DFT results

| Formula | Symmetry | Method | Result |
|---|---|---|---|
| YPtAg2 | I4/mmm | r2SCAN meta-GGA | NN Ag–Ag separation 2.86 Å; Y–Pt nearest-neighbor distance 2.86 Å |
| C14H15NO4 | C2/c, no. 15 | r²SCAN+rVV10 | H–N nearest-neighbor distance 1.03 Å; C–H nearest-neighbor distance 1.08 Å; H–O nearest-neighbor distance 1.21 Å; C–O nearest-neighbor distance 1.24 Å; NN C–C separation 1.39 Å |
| Al3RhCa3Si2 | P-62m, no. 189 | r2SCAN meta-GGA | Al–Si nearest-neighbor distance 2.70 Å; Rh–Al nearest-neighbor distance 2.71 Å; Ca–Rh nearest-neighbor distance 2.89 Å |
| PdFeNa2O4 | P2/m, no. 10 | r²SCAN+U | Fe–O nearest-neighbor distance 1.99 Å; Pd–O nearest-neighbor distance 2.03 Å; Na–O nearest-neighbor distance 2.34 Å |
| AlPd12Zr3 | P4/mmm, no. 123 | r2SCAN meta-GGA | Pd–Al nearest-neighbor distance 2.74 Å; NN Pd–Pd separation 2.74 Å; Zr–Pd nearest-neighbor distance 2.78 Å |
| Pd4LaSrSi4 | P4/mmm, no. 123 | r2SCAN meta-GGA | NN Si–Si separation 2.43 Å; Pd–Si nearest-neighbor distance 2.48 Å; La–Si nearest-neighbor distance 3.28 Å; Sr–Pd nearest-neighbor distance 3.29 Å |
| PmRhH6 | R-3m | r2SCAN meta-GGA | Rh–H nearest-neighbor distance 1.63 Å; Pm–H nearest-neighbor distance 2.50 Å |
| Mo2WNb | P4/mmm, no. 123 | r2SCAN meta-GGA | Nb–Mo nearest-neighbor distance 2.76 Å; W–Mo nearest-neighbor distance 2.76 Å |
| C7H3AgN2O2S | P21/c, no. 14 | r²SCAN+rVV10 | Ag–N nearest-neighbor distance 2.30 Å |
| LaMg6Ag4 | P-6m2 | r2SCAN meta-GGA | Mg–Ag nearest-neighbor distance 2.74 Å; La–Mg nearest-neighbor distance 3.53 Å |
| Cu3FeHf4 | Pmmm, no. 47 | r2SCAN meta-GGA | Hf–Fe nearest-neighbor distance 2.71 Å; Hf–Cu nearest-neighbor distance 2.77 Å |
| Zr8Te2S | C2/m, no. 12 | r2SCAN meta-GGA | Zr–S nearest-neighbor distance 2.57 Å; NN Zr–Zr separation 2.87 Å; Zr–Te nearest-neighbor distance 2.92 Å |
| AlTi6Ge3 | Cmcm, no. 63 | r2SCAN meta-GGA | Al–Ge nearest-neighbor distance 2.49 Å; Ti–Ge nearest-neighbor distance 2.56 Å |
| ZnFe3P4O14 | P21/c, no. 14 | r²SCAN+U | P–O nearest-neighbor distance 1.49 Å; Fe–O nearest-neighbor distance 2.01 Å; Zn–O nearest-neighbor distance 2.15 Å |
| Ni12Ca | I4/mmm, no. 139 | r2SCAN meta-GGA | NN Ni–Ni separation 2.32 Å; Ca–Ni nearest-neighbor distance 2.91 Å |
| ULiI4Cl2 | C2, no. 5 | r²SCAN+rVV10 | Li–Cl nearest-neighbor distance 2.40 Å; U–Cl nearest-neighbor distance 2.56 Å; Li–I nearest-neighbor distance 2.80 Å; U–I nearest-neighbor distance 2.88 Å |